According to HSE06, Au on Mg's site in MgO in Fm-3m (charge +1, spin 1, about Oh symmetry, nucleus: Mg with 6 O at 2.06 to 2.10 Å, 4.26 Å from the atom with the most spin, mean of 6 alike) (remark: the isotropic part lacks core polarization) has a magnesium-25 hyperfine interaction along the principal axis of weakest coupling of -1.19 MHz, a ²⁵Mg A-tensor eigenvalue ranked second by absolute value of -1.19 MHz and a ²⁵Mg principal hyperfine coupling constant of largest magnitude of -2.07 MHz.
At the HSE06 level, Mg on Al's site next to Y on Al's site in alpha-Al2O3 in R-3c (charge +1, spin 1, about C1 symmetry, nucleus: Mg with 5 O at 1.88 to 2.41 Å, part of the defect, 2.51 Å from the atom with the most spin) (remark: the isotropic part lacks core polarization) shows a magnesium-25 hyperfine interaction along the principal axis of weakest coupling of 2.05 MHz, a ²⁵Mg A-tensor eigenvalue ranked second by absolute value of 2.32 MHz and a ²⁵Mg principal hyperfine coupling constant of largest magnitude of 2.37 MHz.